Computed values

Crystal & System & Theory & Remark & Ea(molecular desorption, 250 °C) in the Arrhenius rate law [eV] & lg(k_des/s⁻¹), molecular desorption, T = 150 °C & lg(k_des/s⁻¹), molecular desorption, T = 250 °C & lg(k_des/s⁻¹), molecular desorption, T = 350 °C & lg(k_des/s⁻¹), molecular desorption, T = 450 °C \\
\hline
hydroxylated monoclinic ZrO2(-111) with 4.5 bridging OH nm⁻² & H2O adsorbed on a full inhibitor layer of acetic acid (bound by AcOH + OH* → C2H3O2* + H2O; 4.5 per nm²), surface cell area 1.33 nm² & transition-state theory on optB88-vdW//r²SCAN+rVV10 & r2SCAN+rVV10 missed its lab check on layers' densities and losses & 1.05 & 3.9 & 6.3 & 7.9 & 9.1 \\
amorphous Si3N4 with surface densities of 4.3 NH2 and 4.3 NH per nm² & (dimethylamino)dimethyl(octyl)silane adsorbed, surface cell area 2.33 nm² & transition-state theory on HSE06-D3(BJ)//r²SCAN+rVV10 & not checked against measurements; one patch of a glass that a learned potential made; the slab has a lower form & 1.13 & 6.6 & 9.2 & 11.0 & 12.2 \\